Computed values

## amorphous In-Ga-Zn oxide (In:Ga:Zn = 3:2:1), In atom (with a share of the trapped electrons; neighbours O at 2.05, 2.09 and 2.23 Å; nearest metal Ga at 2.62 Å; 2.1 Å from the defect) at an O vacancy holding one H (charge -1; as H on metal; the missing O was bonded to 2 In, 1 Ga and 1 Zn; nearest metals Ga at 2.1 Å, In at 2.1 Å, Zn at 2.5 Å, In at 2.5 Å and In at 3.6 Å)
LAK on r2SCAN geometries results
remark: such values missed their lab check, which had only other elements; a learned potential made the glass; metals trap two of the electrons, and in HSE06 such forms are almost never as stable as charge +1; includes a lasting rearrangement of the glass
QCC C_Q for In-115: -422 MHz
EFG asymmetry parameter η: 0.66

## a-InZnO (In:Zn = 1:3), In atom (bonded to 6 O at 2.13 to 2.44 Å), quenched sample no. 6, free of defects
DFT (r2SCAN) results
remark: such values missed their lab check, which had only other elements; a learned potential made the glass
QCC C_Q for In-115: 274 MHz
EFG asymmetry parameter η: 0.15

## amorphous InGaZnO_x (In/Ga/Zn molar ratio 2/1/1), In atom (bonded to 7 O; 3.69 Å from the defect) at an O vacancy (charge 0; the missing O was bonded to 1 In and 2 Ga; nearest metals Ga at 1.1 Å, Ga at 1.7 Å, In at 2.6 Å, In at 3.0 Å and Zn at 3.3 Å)
LAK on r2SCAN geometries results
remark: such values missed their lab check, which had only other elements; a learned potential made the glass
QCC C_Q for In-115: 226 MHz

## a-InZnO (In:Zn = 2:1), In atom (bonded to 5 O; 3.66 Å from the defect) at an O vacancy holding one H (charge +1; as H on metal; the missing O was bonded to 3 In and 1 Zn; nearest metals In at 2.3 Å, In at 2.4 Å, In at 2.4 Å, Zn at 2.7 Å and In at 2.9 Å)
DFT (r2SCAN) results
remark: such values missed their lab check, which had only other elements; a learned potential made the glass; the structure isn't a minimum in HSE06; includes a lasting rearrangement of the glass; the sign means little, as η is near 1
QCC C_Q for In-115: 97 MHz
EFG asymmetry parameter η: 0.91

## amorphous InGaZnO_x (In/Ga/Zn molar ratio 1/4/1), In atom (bonded to 5 O; 3.81 Å from the defect) at interstitial H (charge -1; as a hydroxyl; nearest metals Ga at 2.4 Å, Ga at 2.5 Å, In at 2.5 Å, Ga at 3.3 Å and Ga at 3.5 Å)
HSE06 on r2SCAN geometries results
remark: such values missed their lab check, which had only other elements; a learned potential made the glass; the structure isn't a minimum in HSE06; metals trap two of the electrons, and in HSE06 such forms are almost never as stable as charge +1; includes a lasting rearrangement of the glass; the sign means little, as η is near 1
QCC C_Q for In-115: 176 MHz

## amorphous In-Ga oxide (In:Ga = 3:1), In atom (bonded to 6 O; 3.41 Å from the defect) at an O vacancy with one H 3.7 Å away (charge -1; as H on metal; the missing O was bonded to 2 In and 1 Ga; the metals nearest to the vacant site are In at 2.0 Å, In at 2.0 Å, In at 3.4 Å, In at 3.4 Å and In at 3.5 Å)
DFT (r2SCAN) results
remark: such values missed their lab check, which had only other elements; a learned potential made the glass; metals trap two of the electrons, and in HSE06 such forms are almost never as stable as charge +1
QCC C_Q for In-115: 319 MHz
EFG asymmetry parameter η: 0.35

## a-InZnO (In:Zn = 1:2), In atom (with a share of the trapped electrons; neighbours O at 2.14, 2.16, 2.27 and 2.35 Å; nearest metal Zn at 2.67 Å; 1.74 Å from the defect) at an O vacancy (charge 0; the missing O was bonded to 2 In and 1 Zn; nearest metals Zn at 1.6 Å, In at 1.7 Å, In at 1.8 Å, In at 3.3 Å and Zn at 3.6 Å)
LAK on r2SCAN geometries results
remark: such values missed their lab check, which had only other elements; a learned potential made the glass
QCC C_Q for In-115: -203 MHz
EFG asymmetry parameter η: 0.27

## a-InZnO (In:Zn = 5:1), In atom (bonded to 5 O at 2.07 to 2.22 Å) (the higher in coupling of 2 such), quenched sample no. 7, free of defects
DFT (r2SCAN) results
remark: such values missed their lab check, which had only other elements; a learned potential made the glass
QCC C_Q for In-115: 369 MHz
EFG asymmetry parameter η: 0.38

## a-InGaO (In:Ga = 2:1), In atom (bonded to 5 O at 2.04 to 2.29 Å), quenched sample no. 5, free of defects
DFT (r2SCAN) results
remark: such values missed their lab check, which had only other elements; a learned potential made the glass
QCC C_Q for In-115: 245 MHz
EFG asymmetry parameter η: 0.28

## a-InGaO (In:Ga = 1:2), In atom (bonded to 6 O; 3.88 Å from the defect) at an O vacancy (charge +2; the missing O was bonded to 1 In and 2 Ga; nearest metals Ga at 2.1 Å, In at 2.1 Å, Ga at 2.2 Å, Ga at 2.6 Å and Ga at 3.4 Å)
DFT (r2SCAN) results
remark: such values missed their lab check, which had only other elements; a learned potential made the glass
QCC C_Q for In-115: 105 MHz
EFG asymmetry parameter η: 0.74

## amorphous InGaZnO_x (In/Ga/Zn molar ratio 2/1/2), In atom (bonded to 6 O at 2.13 to 2.37 Å), quenched sample no. 7, free of defects
DFT (r2SCAN) results
remark: such values missed their lab check, which had only other elements; a learned potential made the glass
QCC C_Q for In-115: 147 MHz
EFG asymmetry parameter η: 0.82

## a-InGaO (In:Ga = 1:1), In atom (with a share of the trapped electrons; neighbours O at 2.24, 2.25, 2.29, 2.31 and 2.61 Å; nearest metal Ga at 3.15 Å; 1.74 Å from the defect) at an O vacancy (charge 0; the missing O was bonded to 3 In and 1 Ga; nearest metals In at 1.7 Å, In at 2.0 Å, In at 2.4 Å, Ga at 2.4 Å and Ga at 3.4 Å)
LAK on r2SCAN geometries results
remark: such values missed their lab check, which had only other elements; a learned potential made the glass
QCC C_Q for In-115: -65 MHz
EFG asymmetry parameter η: 0.40

## amorphous InGaZnO_x (In/Ga/Zn molar ratio 2/1/3), In atom (bonded to 6 O; 3.91 Å from the defect) at an O vacancy holding two H (charge +2; as one H on metal and a hydroxyl; the missing O was bonded to 2 In and 2 Zn; nearest metals In at 2.1 Å, In at 2.2 Å, Zn at 2.6 Å, Zn at 3.1 Å and Zn at 3.2 Å)
DFT (r2SCAN) results
remark: such values missed their lab check, which had only other elements; a learned potential made the glass
QCC C_Q for In-115: -213 MHz
EFG asymmetry parameter η: 0.89

## amorphous InGaZnO_x (In/Ga/Zn molar ratio 4/1/1), In atom (bonded to 5 O; 3.27 Å from the defect) at an O vacancy holding one H (charge +1; as H on metal; the missing O was bonded to 2 In and 1 Ga; nearest metals Ga at 1.7 Å, In at 2.4 Å, In at 2.6 Å, In at 3.3 Å and In at 3.6 Å)
HSE06 on r2SCAN geometries results
remark: such values missed their lab check, which had only other elements; a learned potential made the glass
QCC C_Q for In-115: -196 MHz

## amorphous In-Ga-Zn oxide (In:Ga:Zn = 3:1:1), In atom (bonded to 5 O; 3.52 Å from the defect) at an O vacancy (charge 0; the missing O was bonded to 2 In and 1 Ga; nearest metals In at 1.6 Å, Ga at 1.7 Å, In at 2.2 Å, In at 3.1 Å and Zn at 3.5 Å)
LAK on r2SCAN geometries results
remark: such values missed their lab check, which had only other elements; a learned potential made the glass
QCC C_Q for In-115: -229 MHz

## amorphous In-Ga-Zn oxide (In:Ga:Zn = 5:1:6), In atom (bonded to 6 O at 2.11 to 2.36 Å), defect-free, quenched sample 7
DFT (r2SCAN) results
remark: such values missed their lab check, which had only other elements; a learned potential made the glass; the sign means little, as η is near 1
QCC C_Q for In-115: 169 MHz
EFG asymmetry parameter η: 0.90